Calculated properties

InGaS2 in P63mc was studied in GW (G0W0 from PBE), where its calculated VBM–CBM gap equals 1.92 eV.